DFT results

We ran r2SCAN on triclinic Ca₂₀Si₈O₃₃(CO₃)₃ [P1] and found that its energy relative to the most stable decomposition products is 49 meV/atom and its cohesive energy of the solid is 6.12 eV atom⁻¹.

We ran r2SCAN+rVV10 on Pb2Bi2Cu2O4TeSe [Pmma] and found that its computed band gap of the free-standing monolayer is 0.61 eV.

We ran r2SCAN+rVV10 on the (101) surface of BiAsSe [Pnma] and found that its surface energy γ is 0.44 J/m^2.

When a trigonal Sr₃Ga₃Ge₂SbO₁₄(11-21) slab [P321] is calculated with r2SCAN, the surface energy γ is 1.15 J/m^2.

When a triclinic Mg₁₅BeSnSi₁₅As₂₄P₈(110) slab [P1] is calculated with r2SCAN, the surface energy γ is 0.78 J/m^2.

When cubic Rb₂CoTe₃O₁₂ [P4₃32] is calculated with r2SCAN+U, the reaction energy for O₂ evolution is 0.92 eV per molecule and the mass of O₂ liberated in step 1 per unit mass of starting material is 2.0 %.

We ran r2SCAN+rVV10 on a monoclinic Zn₃SnPN₅(101) slab [P2₁] (remark: may be polar) and found that its surface energy γ is 1.72 J/m^2.

When B20 NiSi [P213] is calculated with r2SCAN, the spin polarization of the current (negative for minority spin) is 0.00 %, the ωp,min over all directions is 2.87 eV, the maximum plasma frequency over all directions is 2.87 eV, the bulk resistivity times mean free path, ρ0λ is 21.8 10⁻¹⁶ Ω m², the ρλ along the best axis is 21.8 10⁻¹⁶ Ω m² and the worst-axis ρλ product is 21.8 10⁻¹⁶ Ω m².

When the (10-14) surface of Gd2V2O2Se3 [R-3m] is calculated with r2SCAN, the surface energy γ is 0.88 J/m^2.

When a cubic Ni₂ZnGa(110) slab [Fm-3m] (slab: large) is calculated with r2SCAN, the r²SCAN adsorption energy of H is -0.57 eV, the r2SCAN Ead(CH₃) is 0.77 eV and the r²SCAN adsorption energy difference ΔE_H − ΔE_CH₃ is -1.34 eV.

When a neutral Te monovacancy (V_Te) in trigonal YSiTe₃ [P-31m] (Te-rich limit) is calculated with HSE06+D3, the ΔEf is 2.71 eV.

When rhombohedral Ba₄Y₃F₁₇ [R-3] is calculated with r2SCAN, the cell volume per atom is 14.9 Å³/atom.

We ran r2SCAN on orthorhombic In₃GaO₆ [Pna2₁] and found that its cell volume per atom is 12.7 Å³/atom.

When a monoclinic Na₆BiTaO₈(10-1) slab [P2] is calculated with r2SCAN, the surface energy γ is 0.65 J/m^2.

When the (101) surface of Zn8Be8Ge15RuN32 [P-4] is calculated with r2SCAN, the surface energy γ is 1.99 J/m^2.

We ran r2SCAN+rVV10 on rhombohedral NaAgSc₆I₁₂ [R-3] and found that its cell volume per atom is 33.2 Å³/atom.

We ran DD-RSH-CAM with spin-orbit coupling on orthorhombic ScInAl₂O₆ [Pmc2₁] and found that its computed bandgap difference (lowest direct − fundamental, DD-RSH-CAM) is 0.00 eV.

We ran r2SCAN on tetragonal SrAu₄Zn₂ [I4/mmm] and found that its net magnetization is 0.00 μB/atom.

We ran r2SCAN on a rhombohedral Ta₂₀N₁₉(01-15) slab [R-3m] and found that its surface energy γ is 3.07 J/m^2.

When monoclinic Ta₃V₁₀S₂₄ [Cm] is calculated with HSE06, the computed minimum direct energy gap is 0.75 eV.

We ran HSE06 on rhombohedral Cs₄Ge₄Ta₂O₁₅ [R-3m] and found that its computed minimum direct energy gap is 4.85 eV.

We ran r2SCAN on orthorhombic YAlGeO₅ [Pbam] and found that its compression modulus is 198 GPa.

When a tetragonal Ti₁₆N₁₅(001) slab [P4/mmm] is calculated with r2SCAN, the surface energy γ is 1.55 J/m^2.

We ran a fit to the RPA's screening (on r2SCAN's bands) on orthorhombic LaBiGa₂O₆ [Cmc2₁] and found that its range-separation parameter is 1.44 Å⁻¹.